Task: estimate the r²SCAN result for AuTiS<sub>2</sub> (No. 194).
Answer: average QTAIM atomic volume of Au 24.2 Å3, average QTAIM atomic volume of Ti 9.7 Å3 and average QTAIM atomic volume of S 21.2 Å3

Q: What does r²SCAN give for ScZrAs (No. 129)?
A: The E<sub>form</sub> is -1.04 eV per atom.

Measurements on K2Ti6O13 (C2/m) find a Young's modulus of 274 GPa (single crystal, 298 K, whisker, along its axis) and a density of 3.3 g/cm³ (single crystal, 298 K).
Q: What does r²SCAN give for jeppeite (potassium hexatitanate) (No. 12)?
A: The shear modulus is 59.8 GPa, the Young's modulus is 155 GPa, the Poisson's ratio ν is 0.30, the ρ is 3.57 g/cm³, the B is 121 GPa and the universal anisotropic index is 0.62.

Q: What does r2SCAN with spin–orbit coupling give for ZnGeF<sub>6</sub> (zinc fluorogermanate) (No. 148)?
A: The spin-orbit-induced spin splitting in the valence band is 0.00 meV, the coefficient α of the SOC-induced valence-band spin splitting is 0.00 eV Å, the conduction band spin-splitting energy is 0.00 meV and the CB spin-splitting coefficient α is 0.00 eV Å.